Simulation summary

## Cd3SeTe2 (space group I4/mmm)
WC results
density of states within about 0.2 eV of the Fermi energy: 0.382 states/eV per atom

## Y2Pd6In (space group P-3m1)
hybrid DFT (HSE06) results
remark: doubtful
density of states within about 0.2 eV of the Fermi energy: 0.303 states/eV per atom

## MoAs2 (space group Cmc21), (001) biaxial strain, ε∥ = +2%, ε⊥ = 0
SCAN results
density of states within about 0.2 eV of the Fermi energy: 0.181 states/eV per atom

## FeNiSi (space group P63/mmc)
DFT (LDA) results
density of states within about 0.2 eV of the Fermi energy: 1.086 states/eV per atom
electron spin polarization in an energy window around EF: -47.54 %
maximum site-projected spin moment: 1.265 μB

## WIr2Co (space group Cmcm)
DFT (r2SCAN) results
density of states within about 0.2 eV of the Fermi energy: 0.809 states/eV per atom

## CrIr3 (space group Pm-3m), -0.75% uniaxial deformation along [111]
TPSS results
density of states within about 0.2 eV of the Fermi energy: 0.702 states/eV per atom
mean Fermi velocity ⟨vF⟩: 5.796 10⁵ m/s
electron spin polarization in an energy window around EF: 42.08 %
maximum site-projected spin moment: 1.809 μB
strain energy per atom: 1.650 meV per atom
uniaxial stress (+ tensile, − compressive): -5.087 GPa

## fcc Cu
DFT (PBEsol) results
density of states within about 0.2 eV of the Fermi energy: 0.298 states/eV per atom
mean Fermi velocity ⟨vF⟩: 10.94 10⁵ m/s
Voigt–Reuss–Hill shear modulus: 58.56 GPa
Young's modulus (Voigt–Reuss–Hill average): 157.2 GPa
elastic constant C11: 205.7 GPa
elastic constant C12: 146.1 GPa
observed: shear modulus = 44 GPa (approximate value), Young's modulus = 124 GPa (bulk), C11 = 168.4 GPa (cubic, single crystal, 298 K), C12 = 121.4 GPa (cubic, single crystal, 298 K)

## Ti3S4Te2 (space group P-3m1), -0.75% isotropic strain within the (0001) plane
r2SCAN+D3(BJ) results
density of states within about 0.2 eV of the Fermi energy: 0.351 states/eV per atom
strain energy per atom: 1.138 meV per atom
mean in-plane normal stress in the tension-positive convention: -1.046 GPa